DFT results

With ωB97X-D3(BJ), we obtain for gaseous Mg(OH)(acac)⁺ (doublet, cation of: (acetylacetonato)(hydroxo)magnesium) a charge on the Mg atom from Hirshfeld population analysis (HPA) of 0.76 e, a net Hirshfeld charge of the hydroxide ligand of -0.36 e, a net Hirshfeld charge on the acetylacetonato ligand of 0.61 e, a Hirshfeld atomic spin population of magnesium of 0.01, a sum of Hirshfeld spin populations on O and H of the hydroxo ligand of 0.00 and a Hirshfeld spin population on the acac ligand of 0.99.